Calculated properties

amorphous InGaZnO4 generated with a cooling rate of 270 K/ps, O atom (bonded to 1 In and 2 Ga; to 1 In, 2 Ga and 1 Zn without the defect; 3.32 Å from the defect) at an O vacancy (charge 0; the missing O was bonded to 1 In, 1 Ga and 2 Zn; nearest metals Zn at 1.8 Å, Ga at 1.9 Å, In at 2.0 Å, Zn at 2.5 Å and Zn at 3.7 Å) by DFT (r2SCAN) (remark: such values missed their lab check; a learned potential made the glass) -> C_Q (e²qQ/h) of ¹⁷O 3.17 MHz, ηQ 0.43